Crystal	Space group	Method	Net magnetic moment [μB per atom]
Ti2FeIn2	I4/mmm	DFT (r2SCAN)	0.00
Ca4MgIr2ICl	I4/mcm	DFT-PBEsol	0.00